DFT results

Ag self-diffusion along the Σ5 (210)[001] symmetric tilt boundary in fcc Ag
functional: RPBE
remark: the same calculation in r2SCAN missed its lab check
Em^vac along [001] for Ag: 0.29 eV
Ag self-interstitial migration energy along [001]: 0.18 eV

binding of C3H3N2⁻ to [Cu(C3H4N2)(OH)] in water to give [Cu(C3H3N2)2]⁻ and H2O, ligand, in any protonation state: pyrazole
functional: ωB97M-V/SMD//B3LYP-D4 with 12 explicit outer waters plus a DLPNO-CCSD(T) correction found without them
remark: the same calculation in ωB97M-V/SMD missed its lab check; the method's mean absolute error on like measurements is 2.3 log units
base-10 logarithm of the binding constant K at 25 °C: 6.2